We ran r2SCAN+rVV10 on Cd8Te7Se [F-43m, #216] and found that its splitting of the top two valence bands is 0.00 eV. We ran r2SCAN on ScTi2NbN4 [P2/m] and found that its stiffness coefficient c46 is 34.9 GPa. When Ti8Au2C3N3 [P-3m1, #164] is calculated with r2SCAN, the electronic density of states at the Fermi level N(E_F) is 0.22 per eV per atom. When TiNiIr [P63/mmc] is calculated with r2SCAN, the DOS at E_F with SOC is 0.59 per eV per atom and the binding energy per atom relative to free atoms (SOC included) is 5.92 eV per atom.